First-principles data

With r2SCAN, we obtain for Ca3Pd8Sb [R3m] a nearest-neighbour Pd–Pd distance of 2.69 Å, a nearest-neighbour bond length d(Pd–Sb) of 2.77 Å and a nearest-neighbour bond length d(Ca–Pd) of 3.01 Å.

With r2SCAN, we obtain for Br2Cu2O5Te2 [P-4] a nearest-neighbour bond length d(Te–O) of 1.88 Å, a nearest-neighbour bond length d(Cu–O) of 1.93 Å and a nearest-neighbour bond length d(Cu–Br) of 2.38 Å.

With r2SCAN, we obtain for Bi2TiZr3 [Immm] a nearest-neighbour bond length d(Zr–Ti) of 2.95 Å, a nearest-neighbour bond length d(Ti–Bi) of 2.96 Å and a nearest-neighbour bond length d(Zr–Bi) of 3.00 Å.

With r2SCAN, we obtain for Fe4Si7Ta4 [I4/mmm] a nearest-neighbour bond length d(Fe–Si) of 2.31 Å, a nearest-neighbour Si–Si distance of 2.37 Å and a nearest-neighbour bond length d(Ta–Si) of 2.64 Å.